Simulation summary

Compound  Symmetry  Case  Functional  Result
Cd2Zn3S5  R3m  (11-20) surface, 7.8 Å film  GGA-PBEsol  mean nearest-neighbour distance 2.313 Å; height difference between the highest and lowest nuclei in the film 6.653 Å; shortest interatomic distance d_min 2.240 Å
TiSnS2Se2  P2/m  2D form, 1 layer thick  PBE+D3(BJ)  mean nearest-neighbour distance 2.526 Å; thickness d from the bottommost to the topmost atom 3.279 Å; a-axis length 3.523 Å; lattice constant b 6.424 Å
trigonal BaSi2  P-3m1  (11-20) surface, 6.1 Å film  GGA-PBEsol  mean nearest-neighbour distance 2.746 Å; height difference between the highest and lowest nuclei in the film 4.761 Å; shortest interatomic distance d_min 2.375 Å
(001)-oriented LaGa2 surface  Imma  4.2 Å thick layer  r2SCAN meta-GGA  mean nearest-neighbour distance 2.769 Å; height difference between the highest and lowest nuclei in the film 2.796 Å; shortest interatomic distance d_min 2.555 Å
(10-10)-oriented K2HgAs surface  P63/mmc  13.5 Å thick layer  GGA-PBEsol  mean nearest-neighbour distance 3.057 Å; height difference between the highest and lowest nuclei in the film 12.19 Å; shortest interatomic distance d_min 2.670 Å
(11-20)-oriented WSiC2 surface  P3m1  7.7 Å thick layer  GGA-PBEsol  mean nearest-neighbour distance 1.888 Å; height difference between the highest and lowest nuclei in the film 6.353 Å; shortest interatomic distance d_min 1.807 Å
(100)-oriented Y2O2Te surface  I4/mmm  7.8 Å thick layer  GGA-PBEsol  mean nearest-neighbour distance 2.320 Å; height difference between the highest and lowest nuclei in the film 5.974 Å; shortest interatomic distance d_min 2.079 Å
PdNiGeSi  Pmn21  (010) surface, 11.5 Å film  GGA-PBE  mean nearest-neighbour distance 2.385 Å; height difference between the highest and lowest nuclei in the film 10.63 Å; shortest interatomic distance d_min 2.295 Å
(100)-oriented orthorhombic PdGe surface  -  5.9 Å thick layer  GGA-PBE  mean nearest-neighbour distance 2.538 Å; height difference between the highest and lowest nuclei in the film 4.916 Å; shortest interatomic distance d_min 2.532 Å
(110)-oriented FeNiB surface  Fmmm  7.1 Å thick layer  GGA-PBEsol  mean nearest-neighbour distance 2.035 Å; height difference between the highest and lowest nuclei in the film 6.415 Å; shortest interatomic distance d_min 1.936 Å
CdI2-type TiTe2  -  2D form, 2L  r2SCAN+D3(BJ)  mean nearest-neighbour distance 2.764 Å; thickness d from the bottommost to the topmost atom 10.10 Å; average interlayer distance d 6.672 Å
(11-20)-oriented MoRu surface  P-6m2  12.3 Å thick layer  GGA-PBEsol  mean nearest-neighbour distance 2.611 Å; height difference between the highest and lowest nuclei in the film 10.71 Å; shortest interatomic distance d_min 2.531 Å